Simulation summary

transition state of the gas-phase oxidative addition WCp2 + SiH2Cl2 → W(SiH2Cl)Cp2Cl, triplet path by ωB97X-D3(BJ) → bond-breaking Si···Cl distance 2.35 Å, Mayer bond order of the scissile silicon–chlorine bond 0.64, W-Si distance (forming bond) 2.54 Å, Mayer bond index for the forming W-Si bond 0.81, W-Cl distance (forming bond) 3.14 Å, Mayer bond index for the forming W-Cl bond 0.32